First-principles data

cubic boron nitride (BN) (space group F-43m), C–C complex (CN–CN), charge -1, spin 1/2, about C2v symmetry, nucleus: B with 1 C at 1.56 Å and 3 N at 1.57 to 1.58 Å, 1.56 Å from the atom with the most spin, mean of 4 alike / HSE06 / e²qQ/h for ¹¹B: -1.67 MHz / asymmetry parameter η: 0.14 / local spin population from Voronoi analysis: -0.003 electrons / spin-up minus spin-down s occupation in the atom's PAW sphere: -0.002 electrons / PAW-sphere p spin population of the atom: -0.006 electrons